Q: What does RPBE//rev-vdW-DF2 give for CHCC/Ru(0001) (remark: the same calculation in rev-vdW-DF2 missed its lab check)?
A: The E_f (vs. CH₄(g), H₂(g)) is 4.64 eV.

Task: estimate the RPBE//rev-vdW-DF2 result for CH₃N(CH)CH/Mo(110) (remark: the same calculation in rev-vdW-DF2 missed its lab check).
Answer: formation energy relative to CH₄(g), NH₃(g) and H₂(g) 3.82 eV